Calculated properties

AcAg₂BSeS₃ in P1, No. 1 / HSE06 (remark: doubtful) / energy of mixing from AcAg2BS4 and AcAg2BSe4 in the I222 structure 3.781 meV/atom